DFT results

We ran PBEsol on Cs2GaCl5 (I4mm, no. 107) and found that its enthalpy of formation is -1.68 eV/atom. We ran r2SCAN on BaInBi (P3m1, no. 156) and found that its enthalpy of formation is -0.77 eV/atom. We ran PET-OMAD-S (machine-learned potential) on Sr2SnAgN (P4/mmm, no. 123) and found that its enthalpy of formation is -0.32 eV/atom. When BaV2As2O11 (R-3m) is calculated with PBEsol, the enthalpy of formation is -1.95 eV/atom. We ran WC on Cs2LiYI6 (Fm-3m, no. 225) and found that its enthalpy of formation is -1.82 eV/atom. We ran r2SCAN on RbNaSn2Cl6 (R3) and found that its enthalpy of formation is -1.55 eV/atom. When TiTaMnPt (F-43m, no. 216) is calculated with r2SCAN, the enthalpy of formation is -0.31 eV/atom. We ran PBEsol on SrH2GeO2BrCl (Cm, no. 8) and found that its enthalpy of formation is -1.58 eV/atom.